Calculated properties

1. MoNi2Al in P4/mmm, tetragonal: MS-B86bl (remark: doubtful: it includes the strain energy of another functional's geometry) energy of formation -0.3 eV per atom
2. Ba2ZnO3 in C2/c, monoclinic: BEEF-vdW (remark: doubtful: it includes the strain energy of another functional's geometry) energy of formation -2.3 eV per atom
3. Hf3Ir3Co3Al2In in Imm2, orthorhombic: SevenNet-0 (machine-learned potential) energy of formation -0.7 eV per atom
4. Cd4Hg3S6Se in Cm, monoclinic: GGA-PBEsol energy of formation -0.4 eV per atom
5. Ta2TiW3Mo10 in Pmmm: rev-vdW-DF2 (remark: doubtful: it includes the strain energy of another functional's geometry) energy of formation -0.1 eV per atom
6. OsSbTe in P2_1/c, monoclinic: optB88-vdW (remark: doubtful: it includes the strain energy of another functional's geometry) energy of formation 0.1 eV per atom
7. GaAlSe3 in C2/m: MACE-MPA-0+D3(BJ) (machine-learned potential) energy of formation -0.6 eV per atom
8. SrCaPdGa in Amm2, orthorhombic: PET-OMat-S (machine-learned potential) energy of formation -0.6 eV per atom
9. Ru9Ir5 in P3m1, trigonal: PET-OMat-S (machine-learned potential) energy of formation 0.0 eV per atom
10. HfZrMo2Si2 in Pmn21: SCAN+rVV10 (remark: doubtful: it includes the strain energy of another functional's geometry) energy of formation -0.7 eV per atom
11. ScRu2CP in Cmcm: r²SCAN energy of formation -0.7 eV per atom
12. Zr2S3Se in Pmn21, sheet, 1 layer: mBEEF (remark: doubtful: it includes the strain energy of another functional's geometry) energy of formation -1.7 eV per atom
13. YSc5S6 in C2/m: GGA-PBEsol energy of formation -2.0 eV per atom
14. Nb3WNi4Ge4 in Pm: LDA (remark: doubtful: it includes the strain energy of another functional's geometry) energy of formation -0.5 eV per atom
15. Nb2Se3 in P3m1: HSE06+D3(BJ) (remark: doubtful: it includes the strain energy of another functional's geometry) energy of formation -1.0 eV per atom
16. LaTa2Ir2 in I4/mmm, tetragonal: PET-OMat-S (machine-learned potential) energy of formation -0.6 eV per atom